a-InGaZnO4 (cooling rate 270 K/ps), O atom (bonded to 2 In and 1 Ga; to 3 In and 1 Ga without the defect; 2.29 Å from the defect) at an O vacancy (charge 0; the missing O was bonded to 1 In and 2 Ga; nearest metals Ga at 1.7 Å, In at 2.0 Å, Ga at 2.1 Å, Ga at 3.0 Å and Zn at 3.3 Å) by LAK on r2SCAN geometries (remark: such values missed their lab check; a learned potential made the glass) => quadrupole coupling C_Q of ¹⁷O 3.88 MHz
glassy Ga2O3, O atom (bonded to 3 Ga at 1.82 to 1.91 Å), defect-free, melt-quenched sample 4 by r2SCAN with semicore states (remark: such values missed their lab check; a learned potential made the glass) => quadrupole coupling C_Q of ¹⁷O 6.74 MHz